Simulation summary

Crystal, Symmetry, Case, Method, Result
(100)-oriented Cr1 V5 W2 surface, I4/mmm, film thickness 4.2 Å, r²SCAN, E_vac − EF 4.73 eV
Al3 La1 Sc2, -, "(110) thin film, approximately 12 Å thick, indexed in the ordered unit cell, with In on the outermost Al sites", PBEsol, E_vac − EF 3.63 eV
HfMn4Al, F-43m, "Fe substituting for Mn, 1 in 16", PBEsol, density of states within about 0.4 eV of the Fermi energy 1.181 states/eV per atom; spin polarisation near the Fermi level 18.82 %; largest atomic spin magnetic moment 1.341 μB
Al3 Mo1 Nb12, Pmmm, "substitutional Hg on the Al site (site 1 of 2), 1 out of 6", r2SCAN+SOC, substitutional energy 0.81 eV